OH-covered amorphous SiO2 (4.1 nm⁻²), etch step (*O)2Si(OH)2 + HF(g) → (*O)SiF(OH)2 + *OH (HF breaking the Si-O back bond), reactant-state bonds at one Si centre: r(Si–O) = 1.60/1.63/1.64/1.64 Å, cell area = 1.45 nm² by transition-state theory on HSE06-D3(BJ)//r2SCAN+rVV10 (remark: r2SCAN+rVV10 missed its lab check on barriers; one patch of a glass that a learned potential made; one site of one small amorphous model; the surface is metastable, as it has a lower form) → log10 of the rate of crossing the barrier in s⁻¹ (from the gas at 1 Torr, per free site, 25 °C) -7.3, log10 of the rate of crossing the barrier in s⁻¹ (from the gas at 1 Torr, per free site, 250 °C) -3.1, log10 of the rate of crossing the barrier in s⁻¹ (from the gas at 1 Torr, per free site, 600 °C) -0.8, log10 of the rate constant of crossing the barrier in s⁻¹ (from the adsorbed state, 25 °C) -6.5, log10 of the rate constant of crossing the barrier in s⁻¹ (from the adsorbed state, 250 °C) 1.5, log10 of the rate constant of crossing the barrier in s⁻¹ (from the adsorbed state, 600 °C) 5.8
NH2/NH-terminated amorphous Si3N4 (4.3 NH2/nm², 4.3 NH/nm²), reaction [C2H3O2]* + RuCpEt(CO)2 → [C2H3O2]Ru(C5H5)Et(CO)* + CO (RuCpEt(CO)2 = dicarbonyl(cyclopentadienyl)(ethyl)ruthenium) at a full inhibitor layer of acetic acid (bound by AcOH + NH2* → C2H3O2* + NH3; 4.3 per nm²), less one molecule per cell,, 1.16 nm² surface unit cell, gas-phase pressure of 10 Pa by transition-state theory on rev-vdW-DF2//r2SCAN+rVV10 (remark: not checked against measurements; an unconfirmed saddle; its edge-sharing tetrahedra may be unusually reactive; one patch of a glass that a learned potential made; the slab has a lower form; with estimated vibrations) → log10 of the rate constant of the reaction from the adsorbed state in s⁻¹ (250 °C) -12.9
Cl⁻ production by DEA to gas-phase PtOCl2 with PtOCl as the neutral fragment by CCSD(T)//ωB97X-D3(BJ) (remark: not checked against measurements; a ground state's spin is unsure) → thermochemical threshold energy at 0 K -1.56 eV
InGaZnO4 (amorphous, quench rate = 270 K/ps), O vacancy (charge +1; the missing O was bonded to 2 In, 1 Ga and 1 Zn; nearest metals Ga at 1.9 Å, Zn at 2.0 Å, In at 2.2 Å, In at 2.3 Å and Ga at 3.7 Å) by LAK on r2SCAN geometries (remark: not checked against measurements; a learned potential made the glass; it may ionize in a larger cell; this form is never the stable one in HSE06) → standard deviation of the whole ESR pattern from In, Ga and H hyperfine splittings 164.3 mT, standard deviation of the whole ESR pattern from In, Ga and H hyperfine splittings (without the nucleus that adds most) 84.4 mT, participation ratio of the spin (as a share of a cell of about 170 atoms) 0.157